First-principles data

r2SCAN+rVV10 run on C2H4 on the bare iridium (111) surface, molecular adsorption, coverage 0.98 nm⁻² finished: shortest bond length between an C atom of the adsorbate and an Ir atom of the surface = 2.13 Å, maximum adsorption-induced C–C bond length change = 0.168 Å, maximum change in C–H bond length upon adsorption = 0.008 Å